| Formula | Space group | Method | Calculated band gap with spin-orbit coupling [eV] | experimental value |
|---|---|---|---|---|
| Y3Cu2Au | P-3m1 | r2SCAN | 0.00 | - |
| Pt3Se4 | Fd-3m | HSE06 | 0.00 | - |
| Ba2RhSbN | P4/mmm | r2SCAN+rVV10 | 0.00 | - |
| D03 Cu3Sb | - | HSE06 | 0.00 | - |
| Y6AsTe3S2 | C2/m | r2SCAN+rVV10 | 0.00 | - |
| Hf3ZnC2 | P63/mmc | r2SCAN | 0.00 | - |
| Ba2Pt3Ga | Pmm2 | r2SCAN | 0.00 | - |
| Pt6Zn2B | Fm-3m | r2SCAN | 0.00 | - |
| YVSn | P4/nmm | r2SCAN | 0.00 | - |
| K2HfZr2S6 | C2/m | r2SCAN | 0.00 | - |
| LaMo6Te8 | R-3 | r2SCAN+rVV10 | 0.00 | - |
| La2SnSe5 | Pbam | HSE06 | 0.00 | La2SnSe5 (phase not stated): optical gap = 1.65 eV |